Simulation summary

[Sn(C2O4)(OH)3(H2O)]⁻(aq), distorted octahedral, singlet, ligand bound by 2 carboxyl O; ligand, in any protonation state: oxalate; ωB97M-V/SMD//B3LYP-D4 with no outer waters; WBI_min(Sn–O_carboxyl) 0.38; largest tin–carboxyl oxygen Wiberg bond order 0.39; Sn–OH Wiberg bond index 0.61; Sn–OH₂ bond order (Wiberg) 0.25